Computed values

TaCl4 on Al-terminated Al3Ta(110) by detailed balance with unit sticking on RPBE//rev-vdW-DF2 (remark: the same calculation in rev-vdW-DF2 missed its lab check on binding energies; the program warned about an electronic state) -> log10(kd/s⁻¹) for desorption at 200 °C -1.2, log10(kd/s⁻¹) for desorption at 300 °C 2.1, log10(kd/s⁻¹) for desorption at 400 °C 4.4